compound & symmetry & system & method & volume in PBEsol [Å³ per atom] & formation energy in PBEsol [eV per atom] \\
\hline
orthorhombic GaInNi2 & Pmm2 & compare: mixture & PBEsol & 15.36 & -0.278 \\
trigonal TiZr5N6 & P-3m1 & compare: mixture & PBEsol & 11.38 & -1.906 \\
ZrBe2 & P6/mmm & compare: mixture & PBEsol & 13.33 & -0.158 \\
monoclinic Al4Ag6SrGe2O12 & C2/m & compare: mixture & PBEsol & 12.34 & -1.934 \\
monoclinic Ga2Ge3O9 & Cm & compare: mixture & PBEsol & 10.67 & -1.780 \\